Simulation summary

zinc(II) oxide, point defect Au(Zn), charge +2, spin 1/2, about Cs symmetry, nucleus: O with 1 Au at 2.03 Å and 3 Zn at 2.04 to 2.10 Å, 3.13 Å from the atom with the most spin | r2SCAN on HSE06 geometries | quadrupole coupling eQVzz/h of ¹⁷O: -7.05 MHz | net spin on the atom (in its Voronoi cell): 0.014 electrons
otherwise H-terminated Ge(001)-2×1, band of the rock of SiH3 bonded to Ge (4 modes per cell) at the reacting site after the step Si2H6(g) → SiH3* + SiH3* (at the two atoms of one dimer (bare Ge and bare Ge)), simulation cell of 2.6 nm² | r2SCAN+rVV10 (remark: the product may have lower forms) | harmonic wavenumber of the band's lowest mode: 495 cm-1 | harmonic wavenumber of the band's highest mode: 511 cm-1
In-Ga-Zn oxide (amorphous, 1:3:6 metal atomic ratio), O atom (bonded to 4 Zn; 2.98 Å from the defect) at an O vacancy holding one H (charge +1; as H on metal; the missing O was bonded to 1 In, 2 Ga and 1 Zn; nearest metals Ga at 1.8 Å, Zn at 1.9 Å, In at 2.6 Å, Ga at 2.9 Å and Ga at 3.3 Å) | r2SCAN meta-GGA (remark: such values missed their lab check; a learned potential made the glass; includes a lasting rearrangement of the glass) | quadrupole coupling C_Q of ¹⁷O: 1.57 MHz | field-gradient asymmetry η: 0.68
O-vacancy defect in an a-Ga-Zn-O film composition of Ga:Zn = 1:5 (atomic), averaged over O sites coordinated by 4 Zn | r2SCAN meta-GGA (remark: a learned potential made the glass; not checked against measurements) | energy relative to the average O site (charge +2): -0.13 eV
gaseous AlEt2, name: diethylaluminium | ωB97X-D3(BJ) | zero-point energy: 3.505 eV
amorphous In-Zn oxide (In:Zn = 1:3), O atom (bonded to 1 In and 3 Zn; 3.58 Å from the defect) at interstitial H (charge -1; as H on metal; nearest metals Zn at 1.7 Å, Zn at 1.7 Å, Zn at 2.6 Å, In at 3.0 Å and Zn at 3.1 Å) | HSE06 on r2SCAN geometries (remark: such values missed their lab check; a learned potential made the glass; usually not the lowest form at this charge; includes a lasting rearrangement of the glass) | quadrupole coupling C_Q of ¹⁷O: -1.94 MHz
(101)-oriented alpha-cristobalite SiO2 with 4.9 Q3 Si-OH surface sites per nm², band of the O-H stretch of weakly hydrogen-bonded OH bonded to Si (one mode per cell) at the reacting site after the step O-H* + SiH3(NiPr2) → O-SiH3* + HNiPr2, simulation cell of 1.6 nm² | DFT (PBEsol) (remark: the product may have lower forms) | mean length of the stretching bonds: 0.979 Å
a-InGaO (In:Ga = 1:5), Ga atom (bonded to 5 O; 3.72 Å from the defect) at interstitial H (charge -1; as a hydroxyl; nearest metals Ga at 2.4 Å, Ga at 2.7 Å, In at 2.7 Å, Ga at 2.9 Å and Ga at 3.6 Å) | r2SCAN meta-GGA (remark: not checked against measurements; a learned potential made the glass; metals trap two of the electrons, and in HSE06 such forms are almost never as stable as charge +1; includes a lasting rearrangement of the glass; without the cell's charged background, about 0.2 eV higher per unit of positive charge; with the core hole its sign may differ) | initial-state Ga 1s binding-energy shift (relative to its element's mean in the defect-free film): -0.60 eV | initial-state Ga 1s binding-energy shift (relative to the same atom without the defect): -0.23 eV
hydroxylated (-111) surface of monoclinic HfO2, bearing 2.3 terminal and 2.3 bridging OH groups per square nanometre, reaction O-H* + (O)2Hf(NMe2)2* → (O)3Hf(NMe2)* + HNMe2 (later ligand exchange; following O-H* + Hf(NMe2)4 → O-Hf(NMe2)3* + HNMe2 and then O-H* + O-Hf(NMe2)3* → (O)2Hf(NMe2)2* + HNMe2; the grafted Hf is bonded to four O of the surface), surface supercell of 1.31 nm² | rev-vdW-DF2//r2SCAN+rVV10 (remark: not checked against measurements; the initial surface has a lower form) | reaction energy (to the separated products, at the best site found): 0.74 eV
O-vacancy defect in an a-In-Zn-O film composition of In:Zn = 1:5 (atomic), sample average | HSE06 (relaxed in HSE06) + transition-state theory with r2SCAN prefactors (remark: a learned potential made the glass; not checked against measurements) | log10 of the defect's diffusivity in cm²/s (charge +2, at 100 °C): -18.4 | log10 of the defect's diffusivity in cm²/s (charge +2, at 200 °C): -14.7 | log10 of the defect's diffusivity in cm²/s (charge +2, at 300 °C): -12.3 | log10 of the defect's diffusivity in cm²/s (charge +2, at 400 °C): -10.6
Cu2O(100) with 5.6×10¹⁴ cm⁻² bridging OH (copper native oxide model), reaction Hf(NMe2)4 → Hf(NMe2)3* + NMe2* (Hf(NMe2)4 = tetrakis(dimethylamido)hafnium) at a full inhibitor layer of ethanol (bound by EtOH + OH* → C2H5O* + H2O; 5.6 per nm²), less one molecule per cell,, supercell area of 1.43 nm² | r2SCAN+rVV10 (remark: an unconfirmed saddle) | reacting Hf-O distance at the transition state: 2.28 Å | reacting N-Cu distance at the transition state: 2.49 Å | reacting Hf-N distance at the transition state: 2.24 Å
adsorbed O atom on Ru(0001) in the presence of preadsorbed ethylcyclopentadienyl (1.9 nm⁻²), A = 1.59 nm² | rev-vdW-DF2 (remark: this method missed its lab check on clean surfaces) | formation energy (against H2O(g) and H2(g)): -0.52 eV